Simulation summary

| formula | symmetry | case | functional | remark | result |
|---|---|---|---|---|---|
| clean W(110) single-crystal surface | - | ordered monolayer of the carboxylic acid C9H18O2 (R-COOH → RCOO* + ½ H2, R = octyl), 4.72 molecules per nm², 1 per cell | optB88-vdW on rev-vdW-DF2 geometries | not checked against measurements; noisy by about 0.05 eV | work function of the uncoated surface 5.07 eV |
| a 5-atom Ir cluster on bare α-Al2O3(0001) | - | lowest heaped or upright form | r2SCAN+rVV10 | - | shortest Ir-Ir distance within the cluster 2.35 Å; shortest distance to a surface O atom 2.12 Å; net Bader charge on the cluster -0.44 e; net Hirshfeld spin moment on the cluster 4.8 μB; adhesion energy against the free cluster frozen in this shape (positive if bound) 6.69 eV |
| yttrium atom replacing molybdenum in a free-standing 2H-MoS2 monolayer | - | - | dielectric-dependent range-separated hybrid r2SCAN | such values missed their lab check | transition level above valence band (+1/0) 0.27 eV; transition level below conduction band (+1/0) 2.49 eV; transition level relative to the vacuum level (+1/0) -6.39 eV; transition level above valence band (0/-1) 1.28 eV; transition level below conduction band (0/-1) 1.47 eV; transition level relative to the vacuum level (0/-1) -5.37 eV |
| Nb4N3 | No. 139 | vacancy-mediated Co diffusion, on Nb's site, paired with a vacancy of Nb | r2SCAN | - | Bader charge of Co (at the transition state) 0.51 e; magnetic moment of Co (at the transition state) 1.94 μB; relaxation volume (at the transition state) -4.0 Å³; shortest Co-N distance (at the transition state) 2.18 Å; shortest Co-Nb distance (at the transition state) 2.75 Å |
| single Ru adatom on monolayer h-BN | - | - | HSE06+D3(BJ)//r2SCAN+rVV10 | the same calculation in r2SCAN+rVV10 missed its lab check on metal adatoms | adsorption energy from the free atom (negative if bound) -0.769 eV |
| 4H-SiC | P63mc | interstitial N next to interstitial N, 4H polytype, charge +1, spin 1/2, about C1 symmetry, nucleus: Si with 2 N at 1.67 to 1.73 Å and 3 C at 1.79 to 2.24 Å, 1.67 Å from the atom with the most spin | DD-PBE0 on HSE06 geometries | this charge is never the stable one; the isotropic part lacks core polarization | isotropic ²⁹Si hyperfine coupling a 20.2 MHz; axial ²⁹Si hyperfine coupling b (A∥ = a + 2b) -0.88 MHz |
| amorphous indium gallium zinc oxide with an atomic ratio of In:Ga:Zn = 1:1:4 | - | Zn atom (bonded to 4 O; 1.82 Å from the defect) at an O vacancy (charge +2; the missing O was bonded to 1 Ga and 3 Zn; nearest metals Zn at 1.8 Å, Zn at 2.3 Å, Zn at 2.3 Å, Ga at 2.3 Å and Ga at 3.2 Å) | r2SCAN | such values missed their lab check; a learned potential made the glass; includes a lasting rearrangement of the glass | quadrupole coupling C_Q of ⁶⁷Zn -15.1 MHz; field-gradient asymmetry η 0.78 |
| amorphous InGaZnO4 of low density (5.53 g/cm³) | - | Ga atom (bonded to 4 O; 3.95 Å from the defect) at interstitial H (charge -1; as a hydroxyl; nearest metals Ga at 2.4 Å, In at 2.6 Å, In at 2.7 Å, Ga at 2.7 Å and Ga at 2.9 Å) | LAK on r2SCAN geometries | such values missed their lab check; a learned potential made the glass; metals trap two of the electrons, and in HSE06 such forms are almost never as stable as charge +1 | quadrupole coupling C_Q of ⁷¹Ga -19.5 MHz |
| iridium | No. 225 | Cl interstitial defect, under 1 bar each of HCl and H2, if no compound forms | r2SCAN+rVV10 on rescaled r2SCAN geometries | not checked against measurements; the small cell strains the interstitial, raising its energy | log10 of the solubility in Cl atoms per host atom (100 °C) -130.1; log10 of the solubility in Cl atoms per host atom (400 °C) -74.6; log10 of the solubility in Cl atoms per host atom (800 °C) -48.8 |
| the reactant complex of the gas-phase ligand exchange RhCl(CO)2 + SiH(CH3)3 → RhH(CO)2 + SiCl(CH3)3 | - | singlet | ωB97X-D3(BJ) | - | Rh-Cl distance (bond that the reaction breaks) 2.32 Å; Rh-Cl Mayer bond order (bond that the reaction breaks) 0.74; Si-H distance (bond that the reaction breaks) 1.61 Å; Si-H Mayer bond order (bond that the reaction breaks) 0.51; Rh-H distance (bond that the reaction forms) 1.69 Å; Rh-H Mayer bond order (bond that the reaction forms) 0.41 |
| amorphous In-Ga-Zn oxide (In:Ga:Zn = 3:2:1) | - | hydroxyl's O at interstitial H (charge -1; with two electrons trapped on metals) | HSE06 ΔSCF on r2SCAN geometries | a learned potential made the glass; some sites may ionize in a larger cell; some sites include a lasting rearrangement of the glass; most sites are probably less stable than at charge +1 | scatter (1σ) of the core-level O 1s binding-energy shift (over 8 sites) 0.33 eV |
| SiH3Cl adsorbed on Si-terminated tetragonal MoSi2(112) precovered with 12.1 O per nm² | - | 1.24 nm² cell | rev-vdW-DF2 | this method missed its lab check on clean surfaces; the surface itself rearranges; the layer has a lower arrangement that the search missed; may include a further rebuilding of the surface; it binds differently on the clean surface | change in adsorption energy from the clean surface (positive if weaker) -0.22 eV |
| Zr2Al4C5 | No. 166 | r2SCAN structure | r2SCAN + Boltzmann transport with a constant relaxation time | this method missed its lab check on Hall coefficients for a constant mean free path; so anisotropic that a polycrystal's value can lie far from the mean | ordinary weak-field Hall coefficient at 295 K (negative if electron-like) (field along a) 9.17 ×10⁻¹⁰ m³/C; ordinary weak-field Hall coefficient at 295 K (negative if electron-like) (field along c) -8.78 ×10⁻¹⁰ m³/C; ordinary weak-field Hall coefficient at 295 K (negative if electron-like) (averaged over directions) 3.18 ×10⁻¹⁰ m³/C |
| beta-Si3N4 | P63/m | interstitial C, net spin 1 μB at charge -1 and 0 μB at charge -2, in a metastable form at charge -1 | r2SCAN | such values missed their lab check | relaxation energy (charge -1, from the geometry of charge -2) 1.38 eV; Huang Rhys factor (charge -1, from the geometry of charge -2) 37; effective phonon energy (charge -1, along the -1/-2 configuration coordinate) 33 meV; relaxation energy (charge -2, from the geometry of charge -1) 1.26 eV; Huang Rhys factor (charge -2, from the geometry of charge -1) 24; effective phonon energy (charge -2, along the -1/-2 configuration coordinate) 48 meV |
| layered hexagonal AlN co-doped with 8.33 cat% Ca and 8.33 cat% Si, held flat | - | stress-free, one quasi-random Al40Ca4Si4N48 cell | r2SCAN+rVV10 | - | volume per cation site 20.20 Å³; c/a ratio 1.252 |
| Ca3Tl5 | No. 63 | r2SCAN structure, axes b < a < c | LAK | - | mean Fermi velocity 5.89 ×10⁵ m/s |